Computed values

At the DFT (r2SCAN) level, AgF3Zn [Cmcm] shows an electron mass (along b) of 0.47 m_e, an electron mass (along c) of 0.48 m_e and an electron mass (along a) of 0.52 m_e.
According to DFT (r2SCAN), Ir4PdAl5 [P4/mmm] has a states at the Fermi level per eV per atom of its element (Ir 5d) of 0.14, a states at the Fermi level per eV per atom of its element (Pd 4d) of 0.15 and a states at the Fermi level per eV per atom of its element (Al 3p) of 0.084.